First-principles data

At the r2SCAN shifted to the HSE06 gap level, BaAl(BO3)F2 (space group P6_3/m) shows a RI (long-wavelength limit) of 1.62, a high-frequency relative permittivity of 2.61, a n(589 nm) of 1.63, a long-wavelength refractive-index anisotropy of 0.032, a birefringence value (Δn) at λ = 589 nm of 0.033 and an Abbe's number of 83. According to r2SCAN shifted to the HSE06 gap, Sr2HfTcO6 (space group Fm-3m) has a RI (long-wavelength limit) of 2.15, a high-frequency relative permittivity of 4.61, a n(589 nm) of 2.24, a direct absorption edge (α = 1 μm⁻¹) of 3.43 eV, a calculated onset energy in excess of the band gap Eg of 1.21 eV and a direct absorption edge (α = 10 μm⁻¹) of 3.51 eV. At the r2SCAN shifted to the HSE06 gap level, LiIrTl2H6 (space group P-3m1) shows a RI (long-wavelength limit) of 2.36, a high-frequency relative permittivity of 5.57, a n(589 nm) of 2.50, a long-wavelength refractive-index anisotropy of 0.127, a birefringence value (Δn) at λ = 589 nm of 0.144 and a direct absorption edge (α = 1 μm⁻¹) of 3.22 eV. According to r2SCAN shifted to the HSE06 gap, ZnRhPuO6 (space group P-31c) has a RI (long-wavelength limit) of 2.91, a high-frequency relative permittivity of 8.44, a n(589 nm) of 3.49, a long-wavelength refractive-index anisotropy of 0.591, a birefringence value (Δn) at λ = 589 nm of 0.640 and a direct absorption edge (α = 1 μm⁻¹) of 1.82 eV. At the r2SCAN+rVV10 shifted to the HSE06 gap level, BaHgBr6 (space group P2/m) shows a RI (long-wavelength limit) of 2.18, a high-frequency relative permittivity of 4.76, a n(589 nm) of 2.52, a long-wavelength refractive-index anisotropy of 0.841, a birefringence value (Δn) at λ = 589 nm of 1.449 and a direct absorption edge (α = 1 μm⁻¹) of 2.74 eV. According to r2SCAN shifted to the HSE06 gap, Ca2Ti6O11N2 (space group Cm) has a RI (long-wavelength limit) of 2.23, a high-frequency relative permittivity of 4.97, a n(589 nm) of 2.32, a long-wavelength refractive-index anisotropy of 0.172, a birefringence value (Δn) at λ = 589 nm of 0.201 and an Abbe's number of 19. At the r2SCAN+U+rVV10 shifted to the HSE06 gap level, KCaCrBr6 (space group P-31c) shows a RI (long-wavelength limit) of 1.83, a high-frequency relative permittivity of 3.35, a n(589 nm) of 1.90, a long-wavelength refractive-index anisotropy of 0.020, a birefringence value (Δn) at λ = 589 nm of 0.023 and an Abbe's number of 16. According to r2SCAN+rVV10 shifted to the HSE06 gap, FrTl3Cl4 (space group Cmmm) has a RI (long-wavelength limit) of 1.94, a high-frequency relative permittivity of 3.76, a n(589 nm) of 2.00, a long-wavelength refractive-index anisotropy of 0.005, a birefringence value (Δn) at λ = 589 nm of 0.005 and an Abbe's number of 20. According to r2SCAN+U shifted to the HSE06 gap, LaTiSi2O7 (space group C2) has a RI (long-wavelength limit) of 1.80, a high-frequency relative permittivity of 3.25, a n(589 nm) of 1.83, a long-wavelength refractive-index anisotropy of 0.065, a birefringence value (Δn) at λ = 589 nm of 0.069 and an Abbe's number of 43. At the r2SCAN shifted to the HSE06 gap level, Na3NbF7 (space group Cm) shows a RI (long-wavelength limit) of 1.44, a high-frequency relative permittivity of 2.08, a n(589 nm) of 1.46, a long-wavelength refractive-index anisotropy of 0.015, a birefringence value (Δn) at λ = 589 nm of 0.026 and a direct absorption edge (α = 1 μm⁻¹) of 2.30 eV. At the r2SCAN+rVV10 shifted to the HSE06 gap level, CsNa2BSeS2 (space group Pmmn) shows a RI (long-wavelength limit) of 1.94, a high-frequency relative permittivity of 3.77, a n(589 nm) of 2.01, a long-wavelength refractive-index anisotropy of 0.212, a birefringence value (Δn) at λ = 589 nm of 0.253 and an Abbe's number of 18. At the r2SCAN+U shifted to the HSE06 gap level, Cr2O(PO4) (space group C2/c) shows a RI (long-wavelength limit) of 1.94, a high-frequency relative permittivity of 3.76, a n(589 nm) of 2.03, a long-wavelength refractive-index anisotropy of 0.134, a birefringence value (Δn) at λ = 589 nm of 0.244 and a direct absorption edge (α = 1 μm⁻¹) of 2.62 eV.